Calculated properties

HSE gives Cd1 Ge1 Li2 S2 Se2 (space group C2, #5) a mean electron mass of 0.23 electron masses.
r²SCAN predicts that Ca1 Ra3 Se3 Sr2 Te3 (space group Cm, #8) (remark: doubtful) has a mean electron mass of 0.41 electron masses.
GGA-PBEsol predicts that Ba1 F6 S1 (space group C2, #5) (remark: doubtful) has a mean electron mass of 2.40 electron masses.
DFT-LDA predicts that Cs3 In2 Rb1 Te4 Tl2 (space group Pm, #6) (remark: doubtful) has a mean electron mass of 0.60 electron masses.
TASK predicts that Ag2HPS4 (space group P1) has a mean electron mass of 0.72 electron masses.
mBEEF gives CaSeO4 (space group I41/amd) a mean electron mass of 0.59 electron masses.
r²SCAN gives Mg2GeO4 (space group I-42m) a mean electron mass of 0.40 electron masses.
HSE gives Cl2 F4 Hf1 Rb2 (space group C2/m, #12) a mean electron mass of 0.56 electron masses.
r²SCAN predicts that Al1 Lu1 O8 Ta2 (space group P2/m, #10) (remark: doubtful) has a mean electron mass of 0.95 electron masses.
PBEsol+D3(BJ) gives Be1 O2 Rb2 (space group I4/mmm, #139) a mean electron mass of 0.43 electron masses.
GGA-PBEsol predicts that Al2 In1 N4 Sc1 (space group C2/m, #12) has a mean electron mass of 0.57 electron masses.
GGA-PBEsol gives KZrNO5 (space group C2/c) a mean electron mass of 0.97 electron masses.
HSE predicts that Hg1 La1 O1 P1 (space group P4/nmm, #129) has a mean electron mass of 0.24 electron masses.
r2SCAN+SOC predicts that K2H2Te (space group C2/c) (remark: doubtful) has a mean electron mass of 0.50 electron masses.
r²SCAN predicts that As4 Ca1 Mg5 (space group P-3m1, #164) has a mean electron mass of 0.38 electron masses.
GGA-PBEsol gives ordered Cs0.2Rb0.8Cl (space group Immm, #71) a mean electron mass of 0.41 electron masses.
r²SCAN gives Be2Cd2ZnHgS6 (space group Cm) a mean electron mass of 0.20 electron masses.
rSCAN gives LiYS2 (space group R3m) a mean electron mass of 0.73 electron masses.
GGA-PBEsol gives CdHg2Zn2S5 (space group R3m) a mean electron mass of 0.07 electron masses.
MVS predicts that Mg4 Ra2 S3 Se3 (space group C2, #5) has a mean electron mass of 0.43 electron masses.
TASK gives Br5 Ga1 Li4 (space group I4/m, #87) a mean electron mass of 0.37 electron masses.
HISS gives Sc2TaAsO8 (space group Cmmm) a mean electron mass of 0.78 electron masses.
HISS predicts that Br3 I2 Nb1 Rb2 Se1 (space group Fmm2, #42) (remark: doubtful) has a mean electron mass of 1.31 electron masses.
HSE predicts that Cd1 Mn2 O6 Sn1 (space group R3, #146) has a mean electron mass of 1.37 electron masses.
r²SCAN gives Al1 B2 Ga2 Sb5 (space group Cm, #8) a mean electron mass of 0.30 electron masses.
LAK predicts that Al3 N1 P2 (space group P-4m2, #115) has a mean electron mass of 0.30 electron masses.
r²SCAN gives Br4 Cl2 Cs2 Ti1 (space group I4/mmm, #139) (remark: doubtful) a mean electron mass of 2.24 electron masses.
HSE gives Al2 Ga2 P1 Sb3 (space group Cmm2, #35) a mean electron mass of 0.16 electron masses.
GGA-PBEsol predicts that Cs1 Ir3 Rb2 Se6 (space group Cm, #8) (remark: doubtful) has a mean electron mass of 0.35 electron masses.
r2SCAN+SOC gives Cs1 F6 Ga1 Zn1 (space group P312, #149) a mean electron mass of 0.56 electron masses.
r2SCAN+D3(BJ)-ATM predicts that In1 O8 Sc3 Sr2 (space group Cm, #8) has a mean electron mass of 1.04 electron masses.
r²SCAN predicts that H5 In1 K2 (space group P4/mmm, #123) has a mean electron mass of 0.41 electron masses.